Calculated properties

Compound; System; Functional; Remark; net Ru gain per ALD cycle at a substrate temperature of 200 °C [atoms/nm²]; net Si gain per ALD cycle at a substrate temperature of 200 °C [atoms/nm²]
thermal ALD of RuSi on Ru/Si-terminated CsCl-type RuSi(110) from RuH2(PF3)4, then SiH4, then H2; doses: 10 Pa for 2 s then 100 Pa for 10 s then 100 Pa for 10 s, with 5 s purges; a mean-field microkinetic model on rev-vdW-DF2 (worse than guessing on published processes); "this model missed its lab check; growth from the precursor alone may be false; unlimited, CVD-like growth from an endless supply of gas, off the film's composition, with solid SiP favoured; not yet steady"; 0.72; 1.1